TASK gives RbScS2(11-20) surface in #166 (11.4 Å slab) a CBM depth below vacuum of 1.5 eV.